DFT results

We ran r²SCAN+rVV10 on CuFeBr4 (P-42c) and found that its max. atomic moment is 3.71 μ_B, its saturation magnetisation μ_0M_s is 0.00 T and its energy advantage of parallel spin alignment over the best alternative arrangement is -11 meV per magnetic atom.
We ran PBE on strontium hexafluorosilicate (#216) and found that its formation enthalpy is -3.5 eV atom⁻¹.